{"compound": "Ba2IrZnO6", "space_group": "Fm-3m, cubic", "system": "under biaxial strain of +2% in the (001) plane, other dimensions fixed", "method": "DFT-r2SCAN", "remark": "not the ground state", "calculated E_g [eV]": 0.42}
{"compound": "BaSr3In4N4", "space_group": "I4mm", "method": "PET-OMAD-S (machine-learned potential)", "atomic volume [Å3/atom]": 21.1}
{"compound": "Ca2Ag8ZnHg", "space_group": "P-6m2, hexagonal", "system": "keeping the Sr2Ag8ZnHg lattice", "method": "DFT-r2SCAN", "near-Fermi-level density of states (DOS, window half-width ≈ 0.4 eV) [states/eV per atom]": 0.358}
{"compound": "Ta2MnFeRu4", "space_group": "I4/mmm", "method": "PET-OMat-S (machine-learned potential)", "atomic volume [Å3/atom]": 14.7}
{"compound": "WMoRhCu", "space_group": "Pmmm", "method": "MS2", "near-Fermi-level density of states (DOS, window half-width ≈ 0.2 eV) [states/eV per atom]": 0.915, "mean Fermi speed [10⁵ m/s]": 3.635}
{"compound": "Pd5AgS", "space_group": "P4/mmm, tetragonal", "method": "DFT-PBEsol", "resistivity ρ at 300 K [μΩ·cm]": 15.9}
{"compound": "CH3Cl", "space_group": "Cmc2_1, orthorhombic", "system": "at 3 GPa", "method": "HSE06+D3", "atomic volume [Å3/atom]": 9.9}
{"compound": "HgCd3Se2Te2", "space_group": "Amm2", "method": "PET-MAD-S 1.6 (machine-learned potential)", "remark": "without LO-TO splitting", "highest phonon wavenumber at q = 0 (without LO–TO splitting) [cm⁻¹]": 164}